Calculated properties

compound & space group & system & functional & formation energy [eV] \\
\hline
BaCu₂GeS₄ & P3₁21, trigonal & neutral interstitial hydrogen atom (Hᵢ), 24-atom simulation cell, with respect to the elemental phases & r²SCAN & 1.06 \\